DFT results

When the asymmetric 40.5° grain boundary (5 -14 3)/(-5 -13 6) (Σ23) in fcc Ir is calculated with LAK + Landauer transport (remark: the same calculation in r2SCAN missed its lab check), the specific resistance is 0.716 fΩ m², the average reflection probability R for electrons incident from the (5 -14 3) grain is 59.2 %, the average reflection probability R for electrons incident from the (-5 -13 6) grain is 58.5 % and the Landauer conductance per unit area is 0.8219 ×10¹⁵ S/m².

When the (32-52) twin GB in MoP (WC prototype) is calculated with PBEsol + Landauer transport (remark: the same calculation in r2SCAN missed its lab check on pure metals' clean boundaries), the specific resistance is 2.88 fΩ m², the ⟨R⟩, average electron reflection probability is 65.2 % and the Landauer conductance per unit area is 0.2263 ×10¹⁵ S/m².

We ran r²SCAN + Landauer transport on the W2N (fcc metal with ordered N in half of its octahedral holes)(001) / bcc Mo(110) junction (listed from the bottom up, matched at 3:8 surface cells, strained by up to 2%, each crystal's close-packed rows turned from the last one's by 8°) (remark: this method missed its lab check on sharp joins of pure metals; an idealized interface; may not be converged; a lower structure may exist) and found that its specific resistance is 3.15 fΩ m², its average electron backscattering probability at the interface for incidence from the lower W2N is 68.1 %, its mean electron reflectivity seen from the upper Mo is 79.8 % and its Landauer conductance per unit area is 0.2351 ×10¹⁵ S/m².

When the Σ57 (558)[1-10] symmetric tilt grain boundary in bcc Nb is calculated with LAK + Landauer transport (remark: the same calculation in r2SCAN missed its lab check), the specific resistance is 0.527 fΩ m², the ⟨R⟩, average electron reflection probability is 49.3 % and the Landauer conductance per unit area is 0.9359 ×10¹⁵ S/m².

We ran r²SCAN + Landauer transport on the Σ9(771)/(-5-57)[1-10] asymmetric tilt GB in fcc Rh (remark: this method missed its lab check) and found that its specific resistance is 0.416 fΩ m², its average reflection probability R for electrons incident from the (771) grain is 49.5 %, its average reflection probability R for electrons incident from the (-5-57) grain is 47.8 % and its Landauer conductance per unit area is 1.169 ×10¹⁵ S/m².

When Al substituting for Cu at the asymmetric 37° grain boundary (-4 -3 5)/(-1 0 1) in θ-CuAl2 (lowest arrangement found, 6.94 antisite atoms per nm²) is calculated with LAK + Landauer transport (remark: the same calculation in r2SCAN missed its lab check on pure metals' clean boundaries; a lower structure may exist), the specific resistance is 0.666 fΩ m², the average reflection probability R for electrons incident from the (-4 -3 5) grain is 38.8 %, the average reflection probability R for electrons incident from the (-1 0 1) grain is 39.2 % and the Landauer conductance per unit area is 0.5860 ×10¹⁵ S/m².

When the Σ51 (551)[1-10] symmetric tilt grain boundary in fcc Ag is calculated with r²SCAN + Landauer transport (remark: this method missed its lab check), the specific resistance is 0.129 fΩ m², the ⟨R⟩, average electron reflection probability is 10.4 % and the Landauer conductance per unit area is 0.8085 ×10¹⁵ S/m².

We ran PBEsol + Landauer transport on the D022 Al3Ti(112) / 7.3 Cl atoms per nm² / D022 Al3Ti(112) junction (lower layer first, close-packed directions parallel, aligned electrodes) (remark: the same calculation in r2SCAN missed its lab check on sharp joins of pure metals; an idealized interface) and found that its specific resistance is 5.12 fΩ m², its ⟨R⟩, average electron reflection probability is 72.4 % and its Landauer conductance per unit area is 0.1415 ×10¹⁵ S/m².

When the symmetric tilt boundary on the (30-31) plane of hcp osmium, rotation axis [1-210] is calculated with LAK + Landauer transport (remark: the same calculation in r2SCAN missed its lab check), the specific resistance is 1.17 fΩ m², the ⟨R⟩, average electron reflection probability is 57.0 % and the Landauer conductance per unit area is 0.4864 ×10¹⁵ S/m².

When the Al-terminated θ-CuAl2(110) / 2 atomic planes of rock-salt TiN(001) / Al-terminated θ-CuAl2(110) junction (listed from the bottom up, matched at 5:12:5 surface cells, strained by up to 2.8%, each crystal's close-packed rows turned from the last one's by 16° then 16°) is calculated with PBEsol + Landauer transport (remark: the same calculation in r2SCAN missed its lab check on sharp joins of pure metals; an idealized interface; may not be converged), the specific resistance is 2.71 fΩ m², the ⟨R⟩, average electron reflection probability is 71.4 % and the Landauer conductance per unit area is 0.2634 ×10¹⁵ S/m².

We ran PBEsol + Landauer transport on the Ti/Ir interphase boundary with (0001)_hcp and (111)_fcc contact planes (written bottom/top, 13:16 surface unit cells matched, mismatch strain up to 1.4%, each crystal twisted by 14° from the previous one (close-packed rows)) (remark: the same calculation in r2SCAN missed its lab check; an idealized interface; may not be converged) and found that its specific resistance is 2.19 fΩ m², its average reflection probability R for electrons incident from the lower Ti side is 53.8 %, its mean electron reflectivity seen from the upper Ir is 83.8 % and its Landauer conductance per unit area is 0.3137 ×10¹⁵ S/m².

When the Σ5 (210)[001] symmetric tilt grain boundary in rock-salt TaC is calculated with LAK + Landauer transport (remark: the same calculation in r2SCAN missed its lab check on pure metals' clean boundaries), the specific resistance is 2.32 fΩ m², the ⟨R⟩, average electron reflection probability is 70.9 % and the Landauer conductance per unit area is 0.3060 ×10¹⁵ S/m².

When the fcc Ir(111) / Mo-terminated A15 Mo3Al(001) junction (written bottom/top, 15:4 surface unit cells matched, mismatch strain up to 1.5%, each crystal twisted by 14° from the previous one (close-packed rows)) is calculated with PBEsol+SOC + Landauer transport (remark: the same calculation in r2SCAN missed its lab check on sharp joins of pure metals; an idealized interface), the specific resistance is 1.89 fΩ m², the average reflection probability R for electrons incident from the lower Ir side is 81.9 %, the average reflection probability of electrons arriving from the overlying Mo3Al is 40.3 % and the Landauer conductance per unit area is 0.3239 ×10¹⁵ S/m².

When the C11b MoSi2(110) homojunction with an interfacial carbon coverage of 2.8 atoms/nm² (lower layer first, close-packed rows parallel) is calculated with PBEsol + Landauer transport (remark: the same calculation in r2SCAN missed its lab check on sharp joins of pure metals; an idealized interface; sensitive to the cell, as the crystal has few channels), the specific resistance is 3.41 fΩ m², the ⟨R⟩, average electron reflection probability is 29.2 % and the Landauer conductance per unit area is 0.08579 ×10¹⁵ S/m².

We ran LAK + Landauer transport on the (31-42) twin grain boundary in hcp zirconium (remark: the same calculation in r2SCAN missed its lab check; may depend on the cell's size) and found that its specific resistance is 3.26 fΩ m², its ⟨R⟩, average electron reflection probability is 60.8 % and its Landauer conductance per unit area is 0.1869 ×10¹⁵ S/m².

We ran LAK + Landauer transport on the fcc Cu(111)/N-terminated rocksalt TaN(111)/fcc Cu(111) heterostructure with a TaN thickness of 7 atomic planes (stacking sequence from the bottom, 13:9:13 surface-cell match, coherency strain at most 1.5%, relative azimuthal rotation of close-packed rows between neighbours 14° then 14°, untwinned leads of identical orientation) (remark: the same calculation in r2SCAN missed its lab check on sharp joins of pure metals; an idealized interface; a layer is distorted or partly rebuilt) and found that its specific resistance is 5.29 fΩ m², its ⟨R⟩, average electron reflection probability is 85.5 % and its Landauer conductance per unit area is 0.1616 ×10¹⁵ S/m².

We ran r²SCAN + Landauer transport on the symmetrical Σ = 9 [1-10] (114) tilt boundary in f.c.c. Au (remark: this method missed its lab check; a lower structure may exist; may depend on the cell's size) and found that its specific resistance is 0.140 fΩ m², its ⟨R⟩, average electron reflection probability is 10.9 % and its Landauer conductance per unit area is 0.7830 ×10¹⁵ S/m².

When the bcc Mo(110) / one sheet of graphene / fcc Cu(111) junction (stacking order bottom→top, 7:9:9 surface-cell matching, strains up to 2.4%, each layer's close-packed direction rotated by 6°, then 0°, relative to the one beneath, sheet aligned by its zigzag rows) is calculated with PBEsol + Landauer transport (remark: the same calculation in r2SCAN missed its lab check on sharp joins of pure metals; an idealized interface), the specific resistance is 3.23 fΩ m², the average reflection probability R for electrons incident from the lower Mo side is 79.9 %, the mean electron reflectivity seen from the upper Cu is 78.2 % and the Landauer conductance per unit area is 0.2448 ×10¹⁵ S/m².

We ran r²SCAN + Landauer transport on the C11b MoSi2(110) / C11b WSi2(110) junction (bottom-to-top order, ≤0.2% strain, close-packed directions aligned) (remark: this method missed its lab check on sharp joins of pure metals; an idealized interface; sensitive to the cell, as the crystal has few channels) and found that its specific resistance is 1.59 fΩ m², its average electron backscattering probability at the interface for incidence from the lower MoSi2 is 10.1 %, its average reflection probability of electrons arriving from the overlying WSi2 is 22.5 % and its Landauer conductance per unit area is 0.1023 ×10¹⁵ S/m².

When the Ta-terminated rock-salt TaN(111) / fcc Ir(111) junction (listed from the bottom up, matched at 3:4 surface cells, strained by up to 0.5%, each crystal's close-packed rows turned from the last one's by 30°) is calculated with PBEsol+SOC + Landauer transport (remark: the same calculation in r2SCAN missed its lab check on sharp joins of pure metals; an idealized interface), the specific resistance is 0.971 fΩ m², the average electron backscattering probability at the interface for incidence from the lower TaN is 59.4 %, the mean electron reflectivity seen from the upper Ir is 65.1 % and the Landauer conductance per unit area is 0.6412 ×10¹⁵ S/m².

When the fcc Cu(111) / bcc Mo(001) junction (written bottom/top, 9:5 surface unit cells matched, mismatch strain up to 1.1%, each crystal twisted by 16° from the previous one (close-packed rows)) is calculated with PBEsol + Landauer transport (remark: the same calculation in r2SCAN missed its lab check; an idealized interface), the specific resistance is 0.803 fΩ m², the average reflection probability R for electrons incident from the lower Cu side is 45.4 %, the mean electron reflectivity seen from the upper Mo is 52.3 % and the Landauer conductance per unit area is 0.6081 ×10¹⁵ S/m².

We ran r²SCAN + Landauer transport on the (111)/(110) interphase boundary between fcc copper and Os2Al3-structure Ru2Al3 (written bottom/top, 12:2 surface unit cells matched, mismatch strain up to 2.6%, each crystal twisted by 11° from the previous one (close-packed rows)) (remark: this method missed its lab check on sharp joins of pure metals; an idealized interface) and found that its specific resistance is 1.68 fΩ m², its average reflection probability R for electrons incident from the lower Cu side is 71.3 %, its average reflection probability of electrons arriving from the overlying Ru2Al3 is 36.3 % and its Landauer conductance per unit area is 0.3208 ×10¹⁵ S/m².

We ran PBEsol + Landauer transport on the asymmetric 46.4° grain boundary (12 -11 5)/(16 -3 -5) (Σ29) in CsCl-type NiAl (remark: the same calculation in r2SCAN missed its lab check on pure metals' clean boundaries; may not be converged) and found that its specific resistance is 0.638 fΩ m², its average reflection probability R for electrons incident from the (12 -11 5) grain is 41.2 %, its average reflection probability R for electrons incident from the (16 -3 -5) grain is 38.2 % and its Landauer conductance per unit area is 0.6217 ×10¹⁵ S/m².

We ran LAK + Landauer transport on the Σ41 (338)[1-10] symmetric tilt grain boundary in bcc Mo (remark: the same calculation in r2SCAN missed its lab check) and found that its specific resistance is 0.800 fΩ m², its ⟨R⟩, average electron reflection probability is 48.4 % and its Landauer conductance per unit area is 0.6042 ×10¹⁵ S/m².